## NbMoB2 (Amm2), Ta-for-Nb substitution, 1 in every 7 substituted
rSCAN results
density of states within about 0.4 eV of the Fermi level: 0.362 states/eV per atom

## Ti5GeSi2 (Ama2)
GGA-PBEsol results
density of states within about 0.4 eV of the Fermi level: 0.708 states/eV per atom

## IrAl3 (P6_3/mmc), Ga-for-Al substitution (11-fold site), with 16.7% gallium
HSE results
density of states within about 0.4 eV of the Fermi level: 0.188 states/eV per atom

## IrCoPt (I4mm)
r²SCAN results
density of states within about 0.4 eV of the Fermi level: 1.008 states/eV per atom
largest spin moment on one atom: 2.094 μB

## T′-phase La2CuO4
r²SCAN results
density of states within about 0.4 eV of the Fermi level: 0.135 states/eV per atom

## Ir2Pt (I4/mmm), Ga-for-Pt substitution, 1 in every 9 substituted
r2SCAN+rVV10 results
density of states within about 0.4 eV of the Fermi level: 1.020 states/eV per atom

## BaPdAg2Ga4 (R-3m)
GGA-PBEsol results
density of states within about 0.4 eV of the Fermi level: 0.409 states/eV per atom

## RhAg5Au3 (Imm2)
vdW-DF3-opt1 results
density of states within about 0.4 eV of the Fermi level: 0.513 states/eV per atom

## CaLaInSn (F-43m), neutral Ca antisite on the Sn site, supercell of 32 atoms
GGA-PBEsol results
density of states within about 0.4 eV of the Fermi level: 0.695 states/eV per atom

## A15 V3Sn
optPBE-vdW results
density of states within about 0.4 eV of the Fermi level: 1.424 states/eV per atom

## Ba2IrO4 (I4/mmm), Si-for-O substitution (next to 1 Ir), 1 in every 20 substituted
HSE results
density of states within about 0.4 eV of the Fermi level: 0.314 states/eV per atom

## ordered MoSe0.5Te1.5, neutral Mo antisite on the Se site in a sheet, supercell of 36 atoms
LDA results
density of states within about 0.4 eV of the Fermi level: 0.369 states/eV per atom